formula & symmetry & functional & nearest-neighbour Au–Zn distance [Å] & nearest-neighbour Au–Ga distance [Å] & nearest-neighbour La–Zn distance [Å] \\
\hline
La$_{2}$Au$_{4}$Zn$_{3}$Ga & P-4m2, no. 115 & r2SCAN & 2.51 & 2.60 & 3.38 \\